Computed values

Within DD-RSH-CAM with spin-orbit coupling, BeKAs (P6₃/mmc) is found to have a theoretical excess of the smallest direct bandgap over the fundamental bandgap at the DD-RSH-CAM level of 0.03 eV.
KTaO₃ (KTO) (Fd3̄m) was studied in DD-RSH-CAM with spin-orbit coupling, where its theoretical excess of the smallest direct bandgap over the fundamental bandgap at the DD-RSH-CAM level equals 0.25 eV.